First-principles data

crystal, symmetry, case, method, remark, result
In4GaAlAs6, Cm, +0.8% biaxial strain in the (001) plane, PET-MAD-S 1.6+D3(BJ) (machine-learned potential), -, total energy per atom referenced to zero strain 1.273 meV/atom; mean in-plane stress (negative in compression) 0.958 GPa
Zr3Ni4Si3Ge, Imm2, -2% biaxial strain in the (001) plane, MACE-MPA-0 (machine-learned potential), -, total energy per atom referenced to zero strain 11.86 meV/atom; mean in-plane stress (negative in compression) -6.661 GPa
Pd4Ag5, C2/m, +1.5% biaxial strain in the (001) plane, PET-MAD-S 1.6 (machine-learned potential), -, total energy per atom referenced to zero strain 3.087 meV/atom; mean in-plane stress (negative in compression) 1.898 GPa
LaYTa2O8, P2, +2.4% shear strain between [010] and [001], r²SCAN, -, total energy per atom referenced to zero strain 1.535 meV/atom; shear stress component 1.553 GPa
Ca2N2Br, C2/c, +0.5% biaxial strain in the (010) plane, r²SCAN, -, total energy per atom referenced to zero strain 0.229 meV/atom; mean in-plane stress (negative in compression) 0.499 GPa
TiSi3NbC5, P3m1, -0.5% uniaxial strain along [0001], CHGNet 0.3.0 (machine-learned potential), -, total energy per atom referenced to zero strain 0.198 meV/atom; uniaxial stress (tension positive) -1.006 GPa
monoclinic aluminum niobate, C2/m, +0.75% uniaxial strain along [010], PBEsol, -, total energy per atom referenced to zero strain 0.562 meV/atom; uniaxial stress (tension positive) 2.038 GPa
C4H3N3, Pc, "+4.5% uniaxial strain along [001], other dimensions held", r2SCAN+D3(BJ), -, total energy per atom referenced to zero strain 3.225 meV/atom; uniaxial stress (tension positive) 1.964 GPa
ZrTi2Pt3Si3, P3m1, -1% biaxial strain in the (0001) plane, PET-OMat-S+D3(BJ) (machine-learned potential), -, total energy per atom referenced to zero strain 3.305 meV/atom; mean in-plane stress (negative in compression) -3.132 GPa
Ag6GeSO8, I4_1/amd, +3% shear strain between [100] and [001], MACE-MPA-0 (machine-learned potential), -, total energy per atom referenced to zero strain 0.995 meV/atom; shear stress component 0.721 GPa
Rb4TeSSe4, Cm, +0.8% biaxial strain in the (100) plane, PBEsol, -, total energy per atom referenced to zero strain 0.332 meV/atom; mean in-plane stress (negative in compression) 0.225 GPa
TaAs (tantalum arsenide), I4_1md, +1% uniaxial strain along [100], HISS, -, total energy per atom referenced to zero strain 1.257 meV/atom; uniaxial stress (tension positive) 2.332 GPa
SnBiSe3, R-3, -1.6% biaxial strain in the (0001) plane, PET-OMat-S+D3(BJ) (machine-learned potential), -, total energy per atom referenced to zero strain 3.573 meV/atom; mean in-plane stress (negative in compression) -1.261 GPa
tetragonal strontium titanate, I4/mcm, -3% biaxial strain in the (001) plane, LDA, -, total energy per atom referenced to zero strain 24.27 meV/atom; mean in-plane stress (negative in compression) -11.55 GPa
Bi3SbSe2Te4, Pm, +1% biaxial strain in the (010) plane, rev-vdW-DF2, -, total energy per atom referenced to zero strain 1.225 meV/atom; mean in-plane stress (negative in compression) 0.602 GPa
CuInSnTeSe3, P1, -2.4% uniaxial strain along [010], r²SCAN, -, total energy per atom referenced to zero strain 1.436 meV/atom; uniaxial stress (tension positive) -0.624 GPa
Pd3ZnO6, Cmmm, "-1.5% uniaxial strain along [010], other dimensions held", PET-OMAD-S (machine-learned potential), -, total energy per atom referenced to zero strain 2.583 meV/atom; uniaxial stress (tension positive) -5.128 GPa
CdHg3Te4, Pmn2_1, -0.75% biaxial strain in the (001) plane, PBEsol, -, total energy per atom referenced to zero strain 0.981 meV/atom; mean in-plane stress (negative in compression) -0.575 GPa
ZrPt7, Fm-3m, "+3% uniaxial strain along [111], other dimensions held", MACE-MPA-0 (machine-learned potential), -, total energy per atom referenced to zero strain 14.92 meV/atom; uniaxial stress (tension positive) 9.523 GPa
SnGe5Se12, C2, +2% uniaxial strain along [100], MACE-MPA-0+D3(BJ) (machine-learned potential), -, total energy per atom referenced to zero strain 1.230 meV/atom; uniaxial stress (tension positive) 0.692 GPa
Ag8Cu, C2/m, +4.5% biaxial strain in the (100) plane, EAM (force field), -, total energy per atom referenced to zero strain 29.90 meV/atom; mean in-plane stress (negative in compression) 5.927 GPa
beta-cristobalite SiO2, I-42d, +1.2% biaxial strain in the (100) plane, PBEsol, -, total energy per atom referenced to zero strain 0.941 meV/atom; mean in-plane stress (negative in compression) 1.111 GPa
Y5Cu4Ga, P4/mmm, +2.4% uniaxial strain along [001], PBEsol, doubtful, total energy per atom referenced to zero strain 3.746 meV/atom
PdGeS, Pca2_1, +1.5% biaxial strain in the (010) plane, optPBE-vdW, -, total energy per atom referenced to zero strain 5.160 meV/atom; mean in-plane stress (negative in compression) 3.106 GPa
pyrite-type SiN2, -, -1.2% biaxial strain in the (001) plane, SCAN+rVV10, -, total energy per atom referenced to zero strain 6.798 meV/atom; mean in-plane stress (negative in compression) -11.03 GPa
α-cristobalite germanium dioxide, P4_12_12, "+2% uniaxial strain along [100], other dimensions held", PET-OMAD-S (machine-learned potential), -, total energy per atom referenced to zero strain 0.759 meV/atom; uniaxial stress (tension positive) 0.840 GPa
Fr9Bi2Sb, Immm, "-2.25% biaxial strain in the (010) plane, other dimensions held", PET-MAD-S 1.6 (machine-learned potential), doubtful: it relaxed to a cell whose proportions differ from the given one's by over 8%, total energy per atom referenced to zero strain 5.867 meV/atom; mean in-plane stress (negative in compression) -0.714 GPa
In2Ga2P3As, Pm, +1.5% biaxial strain in the (001) plane, SevenNet-l3i5 (machine-learned potential), -, total energy per atom referenced to zero strain 4.035 meV/atom; mean in-plane stress (negative in compression) 1.761 GPa
BaZn2Si2O7, Cmcm, +1.5% shear strain between [100] and [001], rigid-ion Morse (force field), doubtful: it relaxed to a cell whose proportions differ from the given one's by over 8%, total energy per atom referenced to zero strain 0.539 meV/atom; shear stress component 0.857 GPa
MoCrPt6, P4/mmm, +1% biaxial strain in the (100) plane, MACE-MPA-0 (machine-learned potential), -, total energy per atom referenced to zero strain 3.139 meV/atom; mean in-plane stress (negative in compression) 3.183 GPa
Mg7Zn, P-6m2, -0.5% uniaxial strain along [1-100], BEEF-vdW, -, total energy per atom referenced to zero strain 0.072 meV/atom; uniaxial stress (tension positive) -0.316 GPa
In3Ga3P2As4, P3m1, +2.4% biaxial strain in the (11-20) plane, SG4, -, total energy per atom referenced to zero strain 10.12 meV/atom; mean in-plane stress (negative in compression) 2.891 GPa